Crystal  Space group  System  Theory  Remark  Frequency of the lowest Γ-point optical mode (negative values denote imaginary frequencies) [cm-1]
Bi$_3$Ge$_4$InTe$_{10}$  No. 6  -  PET-MAD-S 1.6 (machine-learned potential)  -  -86.08
silicon carbide  No. 166  -  PBE  -  199.1
O$_8$Pt$_3$Rh  No. 10  -  MACE-MPA-0 (machine-learned potential)  -  100.6
In2NP  Pmc21  +2% uniaxial strain along [100], other dimensions held  PBEsol  -  59.64
HfNbO6Sr2  P4/mmm, #123  -  MACE-MPA-0 (machine-learned potential)  -  -44.15
Ir$_2$NiRuSi$_8$  No. 8  -  PET-OMat-S (machine-learned potential)  -  72.93
rutile germania  -  ε_[100] = -0.8%, uniaxial  PBE  -  151.2
tetragonal PTO  -  -  MACE-MPA-0+D3(BJ) (machine-learned potential)  -  86.90
CdHgMg$_2$Se$_4$  No. 25  -  PBE  -  28.14
ordered InP$_{0.25}$As$_{0.75}$  No. 121  -  PBE  -  53.05
Co$_2$FeMn  No. 123  -  PET-OMat-S (machine-learned potential)  -  162.6
Al4Te2SeS  P3m1, #156  -  PBE+D3(BJ)  -  23.30
AlBr$_2$P$_2$Sb  No. 10  -  PET-MAD-S 1.6 (machine-learned potential)  -  -81.79
ordered Cd$_{0.25}$Zn$_{0.75}$Se  No. 156  -  PBE  -  33.80
niobium arsenide  No. 109  ε_[100] = +3%, uniaxial  PBE  -  141.6
Cd$_2$Zr  No. 139  +3% (001) biaxial strain, out-of-plane dimension fixed  PBE  -  76.30
Sc4AlN5  C2/m  -  PET-MAD-S 1.6 (machine-learned potential)  -  212.4
Cu2CdGeO4  P-3m1  -  MACE-MPA-0 (machine-learned potential)  -  28.05
LAO  No. 156  with the lattice vectors of GdAlO$_3$  SevenNet-0+D3(BJ) (machine-learned potential)  -  137.7
Al$_3$CoNiRu  No. 99  -  PET-OMat-S (machine-learned potential)  -  134.5
Ti2CaBaO6  P4/mmm, #123  +1% biaxial strain in the (001) plane  rigid-ion Morse (force field)  -  93.42
AlCuNi  No. 107  -  PBEsol  -  205.1
Al$_3$AsSb$_2$  No. 44  -  PET-OMAD-S (machine-learned potential)  -  64.08
WTeSe  -  sheet  PBEsol  -  81.12
As$_3$Ga$_2$In$_2$P  No. 6  -  PET-OMat-S (machine-learned potential)  -  47.93
CdHgS$_4$Zn$_2$  No. 156  at 6 GPa  PBE  -  15.06
In3GaAl2N6  Cm  -  PET-OMat-S (machine-learned potential)  -  88.31
NiSnTi$_2$  No. 40  -  PET-OMat-S (machine-learned potential)  -  67.77
ordered W$_{0.75}$Mo$_{0.25}$S$_2$  No. 187  ε_[1$\bar{1}$00] = +1%, uniaxial  r2SCAN+rVV10  -  17.24
CuCoAl2  P4/mmm  -  SevenNet-l3i5 (machine-learned potential)  doubtful: it relaxed to a cell whose proportions differ from the given one's by over 8%  121.0
C$_4$SrZr  No. 12  -  PBE  -  93.42
BaSr2Ge3O9  P4/mmm  -  rigid-ion Morse (force field)  -  112.5